First-principles data

compound & space group & method & result \\
\hline
NaLaNb2O6 & P4/mmm, #123 & MACE-MPA-0 (machine-learned potential) & bulk modulus B 186 GPa \\
TaW6Co & P4/mmm, #123 & r²SCAN & density 17.79 g cm⁻³; nearest-neighbor distance averaged over all atoms 2.723 Å; unit-cell edge length a 4.469 Å; c 6.276 Å; average distance from the Co site to its 8 nearest neighbors 2.715 Å \\